Q: What does HSE06+BSE give for ordered Ga₀.₅Al₀.₅N (Pmn2₁) ((001) biaxial strain, ε = -3%)?
A: The index of refraction n at a wavelength of 589 nm accounting for electron-hole attraction is 2.274.

Task: estimate the r2SCAN meta-GGA result for PbHfGe₂O₈ (P2/m).
Answer: E_f -2.0 eV atom⁻¹

Q: What does DFT (PBEsol) give for LaRhTe (F-43m) (remark: doubtful)?
A: The average electronic part of the relative permittivity is 16.89, the direction-averaged lattice contribution to the thermal conductivity at 300 K is 1.573 W/mK, the average κL at 300 K (isotopically pure) is 1.580 W/mK and the directionally averaged long-wavelength refractive index is 4.110.

Q: What does DFT (PBEsol) give for the calcium palladium oxide Ca₂PdO₄ (Cmmm)?
A: The Γ-point frequency of the computational cell's topmost phonon branch is 530.4 cm⁻¹.